GGA-PBEsol gives Te (P3221) (at 4 GPa) (remark: doubtful) an enthalpy with the Pm-3m phase taken as zero of -14.20 meV atom⁻¹.

GGA-PBEsol gives monoclinic CoNiSi<sub>4</sub> (C2/m) (-1.6% (001) biaxial strain) a longest Ni–neighbour distance in the first coordination sphere of 2.340 Å and a (001) out-of-plane strain of 1.672 %.